Computed values

InP (F-43m), Ge on In's site at the P core of the 30° Shockley partial, Burgers vector 1/6⟨112⟩, line along ⟨110⟩, glide plane (111), core structure: glide set, with its core atoms paired along the line, one defect per 16.7 Å of line
functional: HSE06 on r²SCAN geometries
remark: the same calculation in r2SCAN missed its lab check in Si; includes the potential of a charged line, which depends on the cell
binding energy to the dislocation (positive if they attract, charge +1): 0.17 eV

the reaction NiCp(NO)* → Ni(NO)* + (Cp)* on Ni-terminated δ-Ni2Si(100) (axes b < a < c) precovered with 2.9 N(CH3)2 per nm², 1.05 nm² cell
functional: harmonic transition-state theory on r²SCAN+rVV10//rev-vdW-DF2
remark: the same calculation in rev-vdW-DF2 missed its lab check on clean surfaces' barriers; the barrier may be too high, as the path starts above the reactants' lowest state; the layer rearranges into a higher form than its reference, and a lower one may exist; a lower path, on which other bonds change too, may exist; may be too fast, as any rise to the separated fragments isn't counted
log10 of the reaction probability per collision from the gas (300 °C, if the layer doesn't block it): 0.0

gallium zinc oxide (amorphous, 2 Ga per 1 Zn), Zn atom (bonded to 4 O at 1.85 to 2.00 Å), quenched, defect-free, sample ID 4
functional: HSE06 on r²SCAN geometries
remark: such values missed their lab check; a learned potential made the glass
quadrupole coupling C_Q of ⁶⁷Zn: -17.4 MHz

otherwise adsorbate-free Si0.5Ge0.5(001) 2×1 surface, epitaxially strained to Si (−2.0%), reaction SiHCl* → SiH* + Cl* (decomposition of an adsorbed fragment; the group's Cl moves to a surface Si atom that is two bonds from its site) bridging the two atoms of one dimer (Si and Si), 2.36 nm² surface cell
functional: r²SCAN+rVV10
remark: one random arrangement of the alloy
zero-point correction to the activation barrier: -0.03 eV
zero-point correction to the reaction energy: -0.01 eV

Si–N bond scission by NH4⁺/HF2⁻ in water for the Si(NHSiH3)2(NH2)-NHSiH3 cluster model of silicon nitride, 1 M pre-complexed etchant, +3 explicit H2O, associative route
functional: r²SCAN-D4/SMD//B3LYP-D4
remark: this method missed its lab check
Gibbs energy of the third intermediate relative to the separated reactants (adduct, 25 °C): -9.2 kJ/mol
Gibbs energy of the fourth transition state relative to the separated reactants (Si-N breaks, 25 °C): 3.0 kJ/mol
Gibbs energy of the product complex relative to the separated reactants (25 °C): -51.1 kJ/mol

low quartz (silicon(IV) oxide), complex of carbon incorporated on the silicon sublattice and magnesium incorporated on the silicon sublattice, ground-state configuration in each charge state
functional: DD-r²SCAN
remark: the supercell may bias an open shell's anisotropy; not checked against measurements
slope of the formation energy with tensile biaxial strain in the (001) plane (charge -1, Fermi level at the valence band top): -82 meV/%
slope of the formation energy with tensile strain under uniaxial stress along [100] (charge -1, Fermi level at the valence band top, minimum over orientations): -51 meV/%
slope of the formation energy with tensile strain under uniaxial stress along [100] (charge -1, Fermi level at the valence band top, maximum over orientations): -9 meV/%

Si2N2O on (001)-oriented Si, Si dangling bond (backed by three Si, a centre of the Pb family) with N in place of the Si near the interface, 0.9 Å deep in Si, measured from interface 1
functional: hybrid DFT (HSE06)
remark: one site in one model; this method missed its lab check
isotropic Si-29 hyperfine coupling of the atom with the most spin (charge state +1): -76.4 MHz

bare p(2×2) reconstruction of Si(100), dimers buckled, reaction MoO2Cl* → MoO2* + Cl* (further dissociation; following MoO2Cl2 → MoO2Cl* + Cl*; the grafted Mo is bonded to one Si of the surface), 1.18 nm² surface cell
functional: HSE06-D3(BJ)//r²SCAN+rVV10
remark: not checked against measurements; a lower path may exist; a spin crossing wasn't calculated; its electronic state is in doubt; other bonds change too; the products lie above the transition state; the saddle covers only part of the step
activation barrier (from the start of the path): 0.97 eV

amorphous SiO2 on the (001) surface of β-Ga2O3, O atom (bonded to 2 Si at 1.62 to 1.63 Å with an angle of 130°; 6.2 Å into the amorphous SiO2 from the interface) in a stack
functional: HSE06 ΔSCF
remark: atoms' shifts narrowly missed their lab check; one small model of the interface; includes this model's interface dipole
core-level O 1s binding-energy shift (relative to the mean line inside the β-Ga2O3): 0.81 eV

clean (0001) surface of ruthenium, O atom (bonded to C and Si, and to Ru of the surface; one of 2 alike) of intact adsorbed (3-aminopropyl)triethoxysilane, areal coverage of 0.63 per square nanometer
functional: r²SCAN ΔSCF on r²SCAN+rVV10 geometries
remark: not checked against measurements
core-level O 1s binding-energy shift (relative to O bonded to C and Si in gaseous APTES, after adding the adsorbate-free surface's work function): 0.62 eV
initial-state part of the O 1s shift (relative to O bonded to C and Si in gaseous APTES, after adding the adsorbate-free surface's work function): 2.94 eV
final-state (screening) part of the O 1s shift (relative to O bonded to C and Si in gaseous APTES, after adding the adsorbate-free surface's work function): -2.32 eV

short-circuited Rh/o-Hf0.5Zr0.5O2/Rh heterostructure (polar Pca2_1 phase, all layers (111)-oriented), 6 cation planes thick, ordered alloy, fcc Rh strained to fit the film, abrupt single-domain model, polarization counted from cubic fluorite, with 1/2 O added for each outermost cation at its top interface, polarized toward the top interface
functional: PBEsol on r²SCAN+rVV10 geometries
remark: not checked against measurements
shift of the top interface's electron barrier from the stoichiometric interface's: 0.60 eV

baddeleyite-type hafnium(IV) oxide, complex of niobium incorporated on the hafnium sublattice and an oxygen vacancy, charge -1, spin 1, on the O site with 4 Hf at a mean 2.20 Å, about C1 symmetry, nucleus: Hf with 6 O at 2.07 to 2.20 Å, 3.27 Å from the atom with the most spin
functional: PBEsol on HSE06 geometries
net spin on the atom (in its Voronoi cell): 0.066 electrons

wurtzite GaN (P63mc), Si on Ga's site next to interstitial N, charge +1, Cs symmetry, local vibrational mode: the 4th highest of 11
functional: DFT (r2SCAN)
remark: may lie within the host's longitudinal optical band
isotope shift of the harmonic wavenumber (³⁰Si in place of ²⁸Si at the defect's Si): -3.0 cm-1

the reaction Ti(CH3)2Cp2* → Ti(CH3)Cp2* + CH3* on N/Ti-terminated TiN(100)
functional: RPBE//rev-vdW-DF2
remark: this method puts whole depositions too far uphill
reaction energy (each species adsorbed separately): 0.65 eV

adsorbed CH2CO on Ir(100)
functional: RPBE//rev-vdW-DF2
remark: the same calculation in rev-vdW-DF2 missed its lab check on binding energies
harmonic free energy of adsorption at 10 Pa (200 °C): 0.07 eV
harmonic free energy of adsorption at 10 Pa (300 °C): 0.36 eV
harmonic free energy of adsorption at 10 Pa (400 °C): 0.64 eV

gas-phase reaction WCl5(AsH3) → WCl5 + AsH3
functional: ωB97M-V//PBE0-D3(BJ)
remark: this method missed its lab check; spin-orbit coupling is treated only roughly
Gibbs energy of reaction at 298 K and 1 bar: 3 kJ/mol
Gibbs energy of reaction at 500 K and 1 bar: -27 kJ/mol